Simulation summary

When monoclinic Cd2 Hg2 S1 Te4 Zn1 in Cm, #8 is calculated with LDA (remark: doubtful: it includes the strain energy of another functional's geometry), the Cd$_{4}$ZnSTe$_{4}$–Hg$_{4}$ZnSTe$_{4}$ mixing energy (Cm endmembers as reference) is 5.693 meV/atom.